Calculated properties

A Pb dopant on an Ag site (Pb_Ag) in Ag2MnF6 (C2/m) (1 out of 6) was studied in WC+U, where its net spin moment of the cell equals 10 μB and its largest spin moment on one atom equals 3.130 μB. A Cr dopant on a Ge site (Cr_Ge) in stannite Cu2CdGeSe4 (1 out of 5) was studied in DFT (r2SCAN), where its net spin moment of the cell equals 2 μB and its largest spin moment on one atom equals 2.750 μB. A neutral Ti vacancy in MgLu2TiO6 (P21/c) (40-atom cell) was studied in DFT (PBEsol), where its net spin moment of the cell equals 4 μB and its largest spin moment on one atom equals 0.458 μB. A Ca dopant on a Na site (Ca_Na) in Na2LiRhH6 (P-3m1) (1 out of 6) was studied in AM05 (remark: doubtful), where its net spin moment of the cell equals 0.057 μB and its largest spin moment on one atom equals 0.005 μB. Within DFT (LDA), Cl substituting for Se (site 2 of 2) in Pb8S3Se4Te (P4/mmm) (1 in 8) (remark: doubtful) is found to have a net spin moment of the cell of 0.000 μB and a largest spin moment on one atom of 0.000 μB. Within HSE12s, neutral antisite Cu on the In sublattice (Cu_In) in GdCu4In (F-43m) (24 atoms/cell) (remark: doubtful: the k-mesh, or the interpolation on it, may be too coarse) is found to have a net spin moment of the cell of 28.5 μB. Within BLYP, Cd substituting for Ga in a sheet of GaSF (1 in 12) is found to have a net spin moment of the cell of 1 μB and a largest spin moment on one atom of 0.240 μB. A Na dopant on a Ga site (Na_Ga) in GaSb-I (1 out of 16) was studied in DFT (r2SCAN) (remark: doubtful: the moment doesn't fit the electron count, so bands are partly filled on this k-mesh), where its net spin moment of the cell equals 0.889 μB and its largest spin moment on one atom equals 0.071 μB. A vanadium dopant on a Hf site in Ba3Hf2O7 (I4/mmm) (1 out of 4) was studied in DFT (r2SCAN) (remark: doubtful), where its net spin moment of the cell equals 0.999 μB. Within AM05, a Mn dopant on an Ag site (Mn_Ag) in NaAg3TiTe4 (P-43m) (1 out of 12) is found to have a net spin moment of the cell of 4 μB and a largest spin moment on one atom of 3.988 μB. Within DFT (r2SCAN), a neutral O-site vacancy (V_O) (site 7 of 9) in K3TaNb2O9 (Pm) (30 atoms/cell) (remark: doubtful: the moment doesn't fit the electron count, so bands are partly filled on this k-mesh) is found to have a net spin moment of the cell of 1.403 μB and a largest spin moment on one atom of 0.235 μB. A Sb dopant on a S site (Sb_S) (site 1 of 3) in AgCu2PS4 (Pmn21) (1 out of 16) was studied in DFT (r2SCAN), where its net spin moment of the cell equals 1 μB and its largest spin moment on one atom equals 0.176 μB. A P dopant on an O site (P_O) (site 1 of 2) in Pb2SeO4F2 (C2/c) (1 out of 16) was studied in DFT (PBEsol), where its net spin moment of the cell equals 1 μB and its largest spin moment on one atom equals 0.419 μB. Within MGGAC, a neutral Se-on-Ag antisite (next to 3 Ag, 3 Se and 1 Te) in SrAg2SeTe (P3m1) (30-atom cell) (remark: doubtful) is found to have a net spin moment of the cell of 0.156 μB and a largest spin moment on one atom of 0.027 μB. Within r²SCAN+rVV10, a Fe dopant on a Hf site (Fe_Hf) in tetragonal HfO2 (25% Fe doping) is found to have a net spin moment of the cell of 4 μB and a largest spin moment on one atom of 3.202 μB. Neutral interstitial H (H_i) in W2S3Se (P3m1) (24 atoms/cell) was studied in rev-vdW-DF2 (remark: doubtful), where its net spin moment of the cell equals 0.037 μB and its largest spin moment on one atom equals 0.007 μB. Within hybrid DFT (HSE06), an Au dopant on a vanadium site (Au_V) in spinel Mg2VO4 (1 out of 4) (remark: doubtful) is found to have a net spin moment of the cell of 1.333 μB. Within r²SCAN+rVV10, a Mn dopant on a Cd site (Mn_Cd) in CdCN2 (R-3m) (1 out of 13) is found to have a net spin moment of the cell of 5 μB and a largest spin moment on one atom of 4.387 μB. A neutral N-site vacancy (V_N) (next to 2 Mg, 2 Sc and 1 Sn) in MgSc2SnN4 (Pmm2) (32 atoms/cell) was studied in DFT (PBEsol) (remark: doubtful), where its net spin moment of the cell equals 0.108 μB and its largest spin moment on one atom equals 0.004 μB. Rh substituting for Cu in Cu2CdSiS4 (Pmn21) (1 in 8) was studied in SOGGA11, where its net spin moment of the cell equals 2 μB and its largest spin moment on one atom equals 1.119 μB. Zn substituting for Mn (site 3 of 4) in Mn (I-43m) (1 in 29) was studied in DFT (PBEsol) (remark: doubtful: the cells may be in different spin or electronic states, so their differences needn't come from the stated change), where its net spin moment of the cell equals 4.099 μB and its largest spin moment on one atom equals 2.216 μB. Within DFT (r2SCAN), a neutral Rb vacancy in Rb2ReFCl5 (I4mm) (36-atom cell) is found to have a net spin moment of the cell of 11 μB and a largest spin moment on one atom of 1.485 μB. Within DFT (PBEsol), a Cu dopant on a Zn site (Cu_Zn) in Ag2ZnSiS4 (Pc) (1 out of 4) (remark: doubtful: the moment doesn't fit the electron count, so bands are partly filled on this k-mesh) is found to have a net spin moment of the cell of 0.618 μB and a largest spin moment on one atom of 0.138 μB. Within mBEEF, a Sr dopant on a K site (Sr_K) in KAuH3 (I4/mmm) (1 out of 8) (remark: doubtful) is found to have a net spin moment of the cell of 0.408 μB and a largest spin moment on one atom of 0.020 μB. Within DFT (r2SCAN), a neutral N-site vacancy (V_N) (site 1 of 4) in GaAl2N3 (C2/m) (48 atoms/cell) is found to have a net spin moment of the cell of 1 μB and a largest spin moment on one atom of 0.124 μB. A neutral Al vacancy (site 1 of 6) in GaAl6N3P4 (R3m) (42-atom cell) was studied in SCAN (remark: doubtful), where its net spin moment of the cell equals 0.375 μB and its largest spin moment on one atom equals 0.058 μB. A N dopant on an O site (N_O) (4-fold site) in perovskite GdNiO3 (Pnma) (1 out of 24) was studied in DFT (PBEsol) (remark: doubtful), where its net spin moment of the cell equals 60.3 μB. A neutral O-site vacancy (V_O) (3-fold site) in BiFeAl2O6 (R3) (40 atoms/cell) was studied in DFT (PBEsol) (remark: not the ground state; doubtful: a label or description may not fit the structure that was computed), where its net spin moment of the cell equals 18 μB and its largest spin moment on one atom equals 3.738 μB. Neutral antisite vanadium on the Al sublattice in VAl2Cl8 (C2/c) (44 atoms/cell) was studied in DFT (r2SCAN), where its net spin moment of the cell equals 14 μB and its largest spin moment on one atom equals 2.607 μB. A Ta dopant on a Mg site (Ta_Mg) in rock salt MgSe (1 out of 27) was studied in DFT (r2SCAN), where its net spin moment of the cell equals 2.999 μB and its largest spin moment on one atom equals 1.850 μB. A neutral native H interstitial (H_i) in NaCaIrH6 (F-43m) (72 atoms/cell) was studied in DFT (r2SCAN) (remark: doubtful), where its net spin moment of the cell equals 0.179 μB and its largest spin moment on one atom equals 0.009 μB. Within mBEEF, a Sb dopant on a Te site (Sb_Te) (site 2 of 2) in BaSrTe2 (R3m) (1 out of 14) is found to have a net spin moment of the cell of 0.999 μB.